| formula | case | theory | remark | adsorption energy for molecular (undissociated) adsorption, negative if favourable [eV] |
|---|---|---|---|---|
| amorphous HfO2 with 6.7 OH per nm² | HfCl4 adsorbed on a full inhibitor layer of CF3COOH (bound by CF3COOH + OH* → C2O2F3* + H2O; 4.2 per nm²), 1.19 nm² cell | ωB97M-V//r2SCAN+rVV10 | not checked against measurements; one patch of a glass that a learned potential made | -0.56 |